Calculated properties

[B3LYP-D4/C-PCM with no outer waters] [MoO3(C6H5O)]⁻(aq), tetrahedral, singlet, ligand bound by 1 phenolic O; ligand, in any protonation state: phenolate: zero-point energy = 269.8 kJ/mol, coordination number of Mo = 4
[B3LYP-D4/C-PCM with no outer waters] NO3⁻ anion in water, singlet; ligand, in any protonation state: nitrate: zero-point energy = 36.6 kJ/mol
[B3LYP-D4/C-PCM with no outer waters] aqueous [GeF6]²⁻, octahedral, singlet: zero-point energy = 33.3 kJ/mol, harmonic wavenumber of the symmetric stretch of the bonds to Ge = 571 cm-1, coordination number of Ge = 6
[B3LYP-D4/C-PCM with no outer waters] aqueous [TaOF5]²⁻ ion, singlet octahedral complex: zero-point energy = 30.8 kJ/mol, coordination number of Ta = 6